Crystal  Space group  Method  Shear modulus [GPa]  Young's modulus [GPa]
ScTiN2  P4/mmm  r2SCAN  193  461